Simulation summary

- hydroxylated monoclinic HfO2(-111), with 2.3 terminal OH and 2.3 bridging OH per nm², surface Hf atom (bonded to 6 O, and to N of the adsorbate; 1.5 Å below the adsorbate-free surface's top heavy atom) beside the adsorbed product of the step O-W(NtBu)2(NMe2)* + H2O → O-W(NtBu)2(OH)* + HNMe2 (earlier: W(NtBu)2(NMe2)2 binds at O-H and loses NMe2 as HNMe2), coverage 0.76 per nm²: HSE06 ΔSCF on r2SCAN+rVV10 geometries (remark: its lab check passed, but had no case like this; the product may have lower forms; less sure for a transition metal in a compound) core-level Hf 4f7/2 binding-energy shift (relative to the substrate's own line) 0.25 eV